First-principles data

| crystal | case | method | remark | passivation reaction energy (negative if exothermic) exchanging atoms with rhombohedral Sb and Si (Fermi level at mid-gap of Si) [eV] |
|---|---|---|---|---|
| a Si dangling bond (backed by three Si) with Sb in place of the Si near the interface of HfO2 on Si(001) | 0.6 Å into the Si from interface 1, the upper (001) face of Si against HfO2 | HISS | one site in one model; not checked against measurements | -1.08 |